{"compound": "P4SO6", "space_group": "P2_1/c, monoclinic", "method": "rMGGAC", "me* [m₀]": 1.53}
{"compound": "Cs2GeCl5Br", "space_group": "I4mm, tetragonal", "system": "uniaxial ε_[001] = +3%, ε⊥ = 0", "method": "r²SCAN", "me* [m₀]": 0.66}
{"compound": "carbon ditelluride", "space_group": "Pnma, orthorhombic", "method": "HSE06+D3", "me* [m₀]": 0.88}
{"compound": "wurtzite zinc telluride", "space_group": "P6_3mc, hexagonal", "system": "under uniaxial strain of +1% in the [11-20] direction", "measured": "unstrained ZnTe (phase not stated): electron mass 0.122 m_e (3.5 K, cyclotron resonance)", "method": "r²SCAN", "me* [m₀]": 0.11}
{"compound": "Rb2K2MgBi2 intermetallic", "space_group": "R-3m, rhombohedral", "method": "r²SCAN", "me* [m₀]": 0.18}
{"compound": "scandium copper sulfide (ScCuS2)", "space_group": "R-3m, rhombohedral", "method": "HSE03", "me* [m₀]": 0.71}
{"compound": "magnesium zinc selenide (Mg3Zn4Se7)", "space_group": "R3m, rhombohedral", "method": "LDA", "me* [m₀]": 0.11}
{"compound": "silver bismuth scandium selenide (Ag2BiScSe4)", "space_group": "Amm2, orthorhombic", "method": "r²SCAN", "me* [m₀]": 0.50}
{"compound": "Bi2Sb4O8BrCl", "space_group": "I4/mmm, tetragonal", "system": "in the In2Sb4O8BrCl lattice", "method": "r²SCAN", "me* [m₀]": 0.30}
{"compound": "cubic potassium cadmium trifluoride", "system": "in the RbCdF3 lattice", "method": "PBEsol+D3(BJ)", "me* [m₀]": 0.45}
{"compound": "diindium trioxide", "space_group": "Cmc2_1, orthorhombic", "system": "+3% equibiaxial strain in (001), other strain components zero", "measured": "unstrained In2O3 (Ia-3): electron mass 0.3 m_e (crystalline)", "method": "r2SCAN+rVV10", "me* [m₀]": 0.27}
{"compound": "calcium bismuth hafnium oxide (CaBi2HfO6)", "space_group": "P-6m2, hexagonal", "method": "LDA", "me* [m₀]": 0.55}